Computed values

Task: estimate the hybrid DFT (HSE06) result for the (0001) surface plane of tin sesquiselenide in R-3c (9.7 Å thick) (remark: doubtful: this k-mesh is coarse for a metal).
Answer: work function 4.75 eV

Task: estimate the HISS result for the (100) surface of La2YNi2B2N3 in I4/mmm (3.6 Å film).
Answer: work function 2.68 eV